Task: estimate the ensemble Monte Carlo (on r²SCAN's valleys corrected by HSE06) result for rhombohedral tin sesquioxide (R3̄) (remark: still rising where the simulation ends).
Answer: maximum of the electron velocity–field curve 1.23 10⁷ cm/s

Task: estimate the ensemble Monte Carlo (on r²SCAN's valleys corrected by HSE06, with an input set by hand) result for chalcopyrite lithium indium diselenide (bands: hse06, direction: fastest, kelvin: 300, field: 100, length: 50, alpha: 1.0) (remark: with an input chosen by hand).
Answer: maximum of the electron velocity–field curve 1.44 10⁷ cm/s, applied field needed to bring electrons to 90% of their highest drift velocity 51 kV/cm, electric field at peak electron drift velocity 68 kV/cm, drop in electron drift velocity from its peak to its value at twice the peak field 35 %, electron drift velocity at 100 kV/cm 1.21 10⁷ cm/s and electron ⟨E⟩ at 100 kV/cm 0.498 eV

Q: What does ensemble Monte Carlo (on r²SCAN's valleys corrected by HSE06, with an input set by hand) give for monoclinic CdAg₂SiSe₃S (Cm) (bands: hse06, direction: fastest, kelvin: 300, field: 100, length: 50, deformation: 1.5) (remark: with an input chosen by hand, with imaginary phonons left out)?
A: The maximum of the electron velocity–field curve is 1.526 10⁷ cm/s, the applied field needed to bring electrons to 90% of their highest drift velocity is 26 kV/cm, the electric field at peak electron drift velocity is 35 kV/cm, the drop in electron drift velocity from its peak to its value at twice the peak field is 27 %, the electron drift velocity at 100 kV/cm is 0.90 10⁷ cm/s and the electron ⟨E⟩ at 100 kV/cm is 0.691 eV.

Q: What does ensemble Monte Carlo (on r²SCAN's valleys corrected by HSE06, with an input set by hand) give for orthorhombic CuNa₂As (Cmcm) (bands: hse06, direction: fastest, kelvin: 300, field: 100, length: 50, deformation: 2.2) (remark: with an input chosen by hand, with imaginary phonons left out)?
A: The maximum of the electron velocity–field curve is 0.88 10⁷ cm/s, the applied field needed to bring electrons to 90% of their highest drift velocity is 47 kV/cm, the electric field at peak electron drift velocity is 72 kV/cm, the drop in electron drift velocity from its peak to its value at twice the peak field is 21 %, the electron drift velocity at 100 kV/cm is 0.82 10⁷ cm/s and the electron ⟨E⟩ at 100 kV/cm is 0.253 eV.

Task: estimate the ensemble Monte Carlo (on r²SCAN's valleys corrected by HSE06, with an input set by hand) result for orthorhombic strontium thiogallate (Cccm) (bands: hse06, direction: fastest, kelvin: 300, field: 100, length: 50, height: 0.02) (remark: with an input chosen by hand).
Answer: maximum of the electron velocity–field curve 0.837 10⁷ cm/s, applied field needed to bring electrons to 90% of their highest drift velocity 270 kV/cm, drop in electron drift velocity from its peak to its value at twice the peak field 12 %, electron drift velocity at 100 kV/cm 0.44 10⁷ cm/s, electron ⟨E⟩ at 100 kV/cm 0.063 eV and electron ⟨v⟩ over the first 50 nm travelled at F = 100 kV/cm 0.43 10⁷ cm/s

Q: What does ensemble Monte Carlo (on r²SCAN's valleys corrected by HSE06, with an input set by hand) give for BaGa2GeS6 (P1) (bands: hse06, direction: fastest, kelvin: 300, field: 100, length: 50, alpha: 0.69) (remark: with an input chosen by hand, still rising where the simulation ends)?
A: The maximum of the electron velocity–field curve is 0.91 10⁷ cm/s.

Q: What does Monte Carlo on r²SCAN's valleys give for Rb2SnAs2 (Ibam) (bands: r2scan, direction: fastest, kelvin: 300, field: 100, length: 50) (remark: still rising where the simulation ends)?
A: The maximum of the electron velocity–field curve is 0.43 10⁷ cm/s.

Task: estimate the ensemble Monte Carlo (on r²SCAN's valleys corrected by HSE06) result for chalcopyrite lithium gallium telluride.
Answer: maximum of the electron velocity–field curve 0.29 10⁷ cm/s, applied field needed to bring electrons to 90% of their highest drift velocity 190 kV/cm, electron drift mobility in the field direction from Monte Carlo simulation 32 cm2/V·s, electron ⟨E⟩ at 20 kV/cm 0.058 eV, electron ⟨v⟩ over the first 50 nm travelled at F = 20 kV/cm 0.06 10⁷ cm/s and electron drift velocity at 20 kV/cm 0.0614 10⁷ cm/s

Task: estimate the ensemble Monte Carlo (on r²SCAN's valleys corrected by HSE06, with an input set by hand) result for chalcopyrite copper gallium telluride (bands: hse06, direction: fastest, kelvin: 300, field: 20, length: 50, height: 0.45, screening: 0.0275) (remark: with an input chosen by hand).
Answer: maximum of the electron velocity–field curve 1.42 10⁷ cm/s, applied field needed to bring electrons to 90% of their highest drift velocity 8.4 kV/cm, electric field at peak electron drift velocity 11 kV/cm, drop in electron drift velocity from its peak to its value at twice the peak field 30 %, electron drift velocity at 20 kV/cm 1.071 10⁷ cm/s and electron ⟨E⟩ at 20 kV/cm 0.370 eV

Q: What does ensemble Monte Carlo (on r²SCAN's valleys corrected by HSE06, with an input set by hand) give for trigonal InGeO₃ (P3̄1m) (bands: hse06, direction: fastest, kelvin: 300, field: 100, length: 50, height: 0.43) (remark: with an input chosen by hand)?
A: The maximum of the electron velocity–field curve is 2.08 10⁷ cm/s, the applied field needed to bring electrons to 90% of their highest drift velocity is 130 kV/cm, the electric field at peak electron drift velocity is 180 kV/cm, the drop in electron drift velocity from its peak to its value at twice the peak field is 47 %, the electron drift velocity at 100 kV/cm is 1.69 10⁷ cm/s and the electron ⟨E⟩ at 100 kV/cm is 0.069 eV.

Task: estimate the ensemble Monte Carlo (on r²SCAN's valleys corrected by HSE06, with an input set by hand) result for orthorhombic GaZnAgTe₃ (C222₁) (bands: hse06, direction: fastest, kelvin: 300, field: 20, length: 50, height: 0.75) (remark: with an input chosen by hand).
Answer: maximum of the electron velocity–field curve 1.42 10⁷ cm/s, applied field needed to bring electrons to 90% of their highest drift velocity 7.2 kV/cm, electric field at peak electron drift velocity 9.7 kV/cm, drop in electron drift velocity from its peak to its value at twice the peak field 36 %, electron drift velocity at 20 kV/cm 0.89 10⁷ cm/s and electron ⟨E⟩ at 20 kV/cm 0.530 eV

Q: What does ensemble Monte Carlo (on r²SCAN's valleys corrected by HSE06) give for AuGaTe2 (Ibam) (bands: hse06, direction: fastest, kelvin: 300, field: 100, length: 50)?
A: The maximum of the electron velocity–field curve is 0.85 10⁷ cm/s, the applied field needed to bring electrons to 90% of their highest drift velocity is 8.9 kV/cm, the electric field at peak electron drift velocity is 13 kV/cm, the drop in electron drift velocity from its peak to its value at twice the peak field is 21 %, the electron ⟨v⟩ over the first 50 nm travelled at F = 100 kV/cm is 2.09 10⁷ cm/s and the electron drift mobility in the field direction from Monte Carlo simulation is 1200 cm2/V·s.